We ran PBEsol on Hf2PtGe (P21/m) (+1.5% biaxial strain in the (001) plane, other dimensions held) and found that its DOS near E_F (about ±0.2 eV) is 0.663 states/eV per atom, its ΔE vs. the undeformed cell is 9.599 meV per atom and its average in-plane normal stress (+ tensile, − compressive) is 5.296 GPa. When MnCu2Ga (Fm-3m) (started as I4/mmm) is calculated with PBEsol, the bulk modulus B is 141 GPa. When Pb3Ge7 (I-4m2) is calculated with r2SCAN, the volumetric mass density is 6.706 g/cm^3, the average nearest-neighbour interatomic distance is 2.597 Å, the unit-cell edge length a is 3.967 Å, the c-axis lattice parameter is 35.56 Å and the average Pb-site bond length (4 nearest neighbors) is 3.116 Å. When Fe3CuSi4 (R3) is calculated with HSE06, the theoretical VBM–CBM gap is 0.0 eV.